Calculated properties

| Crystal | Symmetry | System | Theory | DOS near E<sub>F</sub> (about ±0.4 eV) [states/eV per atom] |
|---|---|---|---|---|
| tetragonal WMoGeSi<sub>3</sub> | P4mm | ε<sub>biaxial</sub> = +2%, strain plane (001) | PBE | 0.149 |
| delta-WN | - | - | r²SCAN | 0.495 |